Crystal  Case  Functional  Remark  Potential energy (relative to the slab at rest and the projectile far away) [eV]
α-cristobalite SiO2(101) with 4.9 F per nm²  one impact of a neutral 50 eV Ar atom, incident along the normal, aimed at a point 0.1 Å from the highest Si atom, on a line that passes 0.72 Å from F 1.3 Å above the top and 0.10 Å from Si 0.1 Å below the top, slab at 0 K, at the moment of the greatest force on the projectile  RPBE on r2SCAN geometries  not checked against measurements; one trajectory, not a mean  14.57
clean (0001) surface of ruthenium  one impact of a neutral 25 eV Cl atom, incident along the normal, on a line that passes 0.77 Å from Ru at the top and 1.30 Å from Ru 2.0 Å below the top, slab at 0 K, at the moment of the greatest force on the projectile  r2SCAN+rVV10 on r2SCAN geometries  not checked against measurements; one trajectory, not a mean  12.64
monolayer WSe2  one impact of a neutral 50 eV Ar atom, incident along the normal, on a line that passes 1.12 Å from Se at the top and 1.16 Å from W 1.7 Å below the top, slab at 0 K, at the moment of the greatest force on the projectile  PBEsol on r2SCAN geometries  not checked against measurements; one trajectory, not a mean  18.98
H-covered Si0.5Ge0.5(100)(2×1) (two H per dimer, one on each atom)  one impact of a neutral 25 eV Ar atom, incident along the normal, on a line that passes 0.67 Å from H 1.4 Å above the top and 1.18 Å from Ge at the top, slab at 0 K, at the moment of the greatest force on the projectile  r2SCAN+rVV10 on r2SCAN geometries  not checked against measurements; one trajectory, not a mean  9.38
hydroxylated monoclinic HfO2(-111), with 2.3 terminal OH and 2.3 bridging OH per nm², after adding 3.1 HF per nm²  one impact of a neutral 25 eV Ar atom, incident along the normal, on a line that passes 0.31 Å from Hf 2.1 Å below the top and 1.68 Å from O 1.6 Å below the top, slab at 0 K, at the moment of the greatest force on the projectile  PBEsol on r2SCAN geometries  not checked against measurements; one trajectory, not a mean  20.05
Cl-modified Si(100) (10.2 Cl nm⁻² added to the bare p(2×2) buckled-dimer reconstruction)  one impact of a neutral 25 eV Xe atom, incident along the normal, on a line that passes 1.55 Å from Cl 0.7 Å below the top and 1.81 Å from Cl 1.9 Å below the top, slab at 0 K, at the moment of the greatest force on the projectile  PBEsol on r2SCAN geometries  not checked against measurements; one trajectory, not a mean  3.94
initially bare Cu(111) after adding 9.1 Cl per nm²  one impact of a neutral 35 eV Ar atom, incident along the normal, on a line that passes 0.84 Å from Cl 1.6 Å above the top and 0.17 Å from Cu 0.4 Å below the top, slab at 0 K, at the moment of the greatest force on the projectile  RPBE on r2SCAN geometries  not checked against measurements; one trajectory, not a mean  13.39
initially bare TiN(100), after adding 8.4 Cl per nm²  one impact of a neutral 25 eV Ar atom, incident along the normal, on a line that passes 1.36 Å from Cl 2.2 Å above the top and 1.01 Å from N 0.3 Å below the top, slab at 0 K, at the moment of the greatest force on the projectile  PBEsol on r2SCAN geometries  not checked against measurements; one trajectory, not a mean  11.60
clean (110) surface of molybdenum  one impact of a neutral 75 eV Ar atom, incident along the normal, aimed at a point 0.1 Å from the middle of the widest gap between the top atoms, on a line that passes 1.56 Å from Mo at the top and 1.72 Å from Mo at the top, slab at 0 K, at the moment of the greatest force on the projectile  r2SCAN meta-GGA  not checked against measurements; one trajectory, not a mean  44.98
β-Si3N4(0001), bare and reconstructed  one impact of a neutral 5 eV Cl atom, incident along the normal, on a line that passes 1.78 Å from N 0.8 Å below the top and 0.46 Å from Si 1.9 Å below the top, slab at 0 K, at the moment of the greatest force on the projectile  r2SCAN+rVV10 on r2SCAN geometries  not checked against measurements; one trajectory, not a mean  2.73
reconstructed amorphous Al2O3 with F  one impact of a neutral 50 eV Ar atom, incident along the normal, aimed at a point 0.1 Å from the highest atom, which is F, on a line that passes 0.07 Å from F 1.3 Å above the top and 0.98 Å from Al at the top, slab at 0 K, at the moment of the greatest force on the projectile  r2SCAN+rVV10 on r2SCAN geometries  not checked against measurements; one trajectory, not a mean; a learned potential made the glass  19.31
GaN(0001) with 75% of a monolayer of Cl, counted per top Ga atom  one impact of a neutral 15 eV Ar atom, incident along the normal, on a line that passes 1.42 Å from Cl 1.8 Å above the top and 0.16 Å from Ga 0.1 Å below the top, slab at 0 K, at the moment of the greatest force on the projectile  r2SCAN meta-GGA  not checked against measurements; one trajectory, not a mean  4.94
(0001) surface of graphite  one impact of a neutral 80 eV Ar atom, incident along the normal, aimed at a point 0.1 Å from the middle of the widest gap between the top atoms, on a line that passes 1.32 Å from C at the top and 1.36 Å from C at the top, slab at 0 K, at the moment of the greatest force on the projectile  r2SCAN meta-GGA  not checked against measurements; one trajectory, not a mean  28.44